Simulation summary

* N_Te adjacent to V_Te in the same Te plane, free-standing 2H-MoTe2 single layer: HSE06 (remark: not checked against measurements) defect formation energy in the neutral charge state, with chemical potentials set by N2 gas and solid Te 3.75 eV
* t-phase (P42/nmc) ZrO2 with La and Gd dopants on 3.12% and 3.12% of the cation sites and compensating vacancies on 1.56% of the O sublattice, stress-free, Zr30LaGdO63 SQS supercell, one configuration: r2SCAN+rVV10 (remark: not checked against measurements) isotropic aggregate bulk modulus, (K_V + K_R)/2 186 GPa, VRH shear modulus 70 GPa
* Ga2O3 in the amorphous state, O atom (neighbours Ga at 1.87 Å (which has 4 O), Ga at 1.87 Å (4 O), Ga at 1.88 Å (3 O); 2.98 Å from the defect) at an O vacancy (charge +1; the missing O was bonded to 3 Ga; nearest metals Ga at 1.9 Å, Ga at 2.2 Å, Ga at 2.3 Å, Ga at 3.3 Å and Ga at 3.4 Å): HSE06 on r2SCAN geometries (remark: not checked against measurements; a learned potential made the glass; this form is never the stable one in HSE06) ¹⁷O isotropic hyperfine coupling constant -77.0 MHz, smallest-magnitude principal value of the ¹⁷O hyperfine tensor -65.0 MHz, intermediate-magnitude ¹⁷O A-tensor principal component -66.0 MHz, principal ¹⁷O hyperfine coupling constant of largest magnitude -99.0 MHz
* β-silicon nitride [P6_3/m, #176], C atom occupying a N lattice site, N site at Wyckoff 2c (3-fold axis), q = -1, without phonon–carrier scattering, defect density 1e20 cm⁻³: r2SCAN + T-matrix and Boltzmann transport (remark: this method missed its lab check on dopants that give free carriers; the defect's scattering is probably a little low; the change in the bonds probably reaches beyond the atoms calculated; this method makes the pure crystal's conductivity far too high) average inverse relaxation time for phonon-defect scattering at 2 THz (force-constant change ΔK only) 0.091 ns⁻¹, average inverse relaxation time for phonon-defect scattering at 3 THz (force-constant change ΔK only) 0.70 ns⁻¹, average inverse relaxation time for phonon-defect scattering at 4 THz (force-constant change ΔK only) 1.8 ns⁻¹, average inverse relaxation time for phonon-defect scattering at 6 THz (force-constant change ΔK only) 21 ns⁻¹, average inverse relaxation time for phonon-defect scattering at 8 THz (force-constant change ΔK only) 30 ns⁻¹, average inverse relaxation time for phonon-defect scattering at 12 THz (force-constant change ΔK only) 28 ns⁻¹
* isolated C⁰–Cs⁰ atom pair, positive sign corresponds to δ+ on Cs, lowest electronic state obtained: scalar-relativistic r2SCAN μ at 1 Å separation 2.62 D, μ at 1.1 Å separation 3.58 D, μ at 1.2 Å separation 4.31 D, μ at 1.3 Å separation 4.83 D, μ at 1.4 Å separation 5.12 D, μ at 1.5 Å separation 5.27 D
* reaction Si2H6* + Br* → SiH3SiH2* + HBr* on Si-terminated C54-TiSi2(111) precovered with 8.8 Br per nm², surface cell area 1.36 nm²: optB88-vdW//rev-vdW-DF2 (remark: the same calculation in rev-vdW-DF2 missed its lab check on clean surfaces' barriers; the surface itself rearranges; an adsorbed state may be short-lived; the layer rearranges into a higher form than its reference, and a lower one may exist; the layer has a lower arrangement that the search missed; the barrier may be too high, as the path starts above the reactants' lowest state; the layer rearranges into a lower form than its reference; the search may have missed a lower arrangement of the layer; may include a further rebuilding of the surface; the layer is metastable) reverse barrier referenced to the products adsorbed separately 0.77 eV
* gaseous (di-sec-butylamino)silane (SiH3(NsBu2)), C atom (bonded to 3 H and C; C-C 1.52 Å; one of 2 alike), isolated molecular species: HSE06 ΔSCF on r2SCAN+rVV10 geometries C 1s photoelectron peak position on a vacuum-referenced binding-energy scale calibrated with one experimental line 290.30 eV, C 1s binding energy shift relative to C bonded to 4 H in gas-phase CH4 -0.54 eV
* cuprite (cuprous oxide), Pt atom occupying a Cu lattice site: HSE06 (remark: spin-orbit coupling matters here, and is left out; less sure for a partly filled d or f shell) (0/1-) charge transition level above the VBM 1.16 eV, (0/1-) charge transition level below the CBM 0.87 eV
* monoclinic hafnium oxide [P2_1/c, #14], C atom occupying an O lattice site, O site in a shell of 4 Hf, mean radius 2.20 Å, charge states 0 and -1 with net moments of 0 μB and 1 μB respectively: HSE06 (remark: one charge is never the lowest (negative U); a lower electronic state was found; one vibration describes it poorly; from an extrapolated curve; such values missed their lab check) electron–phonon coupling strength (Huang–Rhys factor) in charge state -1, from the geometry of charge state 0 110
* BH2OC(CH3)(CHC(CH3)(O)) adsorbed on Ir(211): detailed balance with unit sticking on RPBE//rev-vdW-DF2 (remark: the same calculation in rev-vdW-DF2 missed its lab check on binding energies; a bond is so stretched that an adsorbate may be little more than its pieces; some starts fell apart, so it may be short-lived) log10 of the thermal desorption rate constant k_des in s⁻¹ at 200 °C 6.0, log10 of the thermal desorption rate constant k_des in s⁻¹ at 300 °C 8.2, log10 of the thermal desorption rate constant k_des in s⁻¹ at 400 °C 9.6
* amorphous oxide with a metal composition of In:Ga:Zn = 3:1:1, O atom (neighbours Ga at 1.83 Å (which has 4 O), Zn at 2.05 Å (4 O), In at 2.15 Å (6 O); H at 2.27 Å; 2.27 Å from the defect) at interstitial H (charge 0; as H on metal; nearest metals In at 1.9 Å, Ga at 2.0 Å, Zn at 2.4 Å, In at 3.5 Å and Zn at 3.6 Å): HSE06 on r2SCAN geometries (remark: a learned potential made the glass; the structure isn't a minimum in HSE06; this form is never the stable one in HSE06) ¹⁷O isotropic hyperfine coupling constant -17.1 MHz, smallest-magnitude principal value of the ¹⁷O hyperfine tensor -3.9 MHz, intermediate-magnitude ¹⁷O A-tensor principal component -4.3 MHz, principal ¹⁷O hyperfine coupling constant of largest magnitude -43.1 MHz
* an adlayer of NH2 on Al/Sc-terminated Al3Sc(111), 1.16 nm² cell: RPBE//rev-vdW-DF2 (remark: not checked against measurements) adlayer formation energy per adsorbate at 0.9/nm², with gaseous NH3 and H2 as reference states -0.57 eV, adlayer formation energy per adsorbate at 3.4/nm², with gaseous NH3 and H2 as reference states -0.57 eV, adlayer formation energy per adsorbate at 5.2/nm², with gaseous NH3 and H2 as reference states -0.46 eV, adlayer formation energy per adsorbate at 6.9/nm², with gaseous NH3 and H2 as reference states -0.40 eV, adlayer formation energy per adsorbate at 8.6/nm², with gaseous NH3 and H2 as reference states -0.35 eV, adlayer formation energy per adsorbate at 10.3/nm², with gaseous NH3 and H2 as reference states -0.32 eV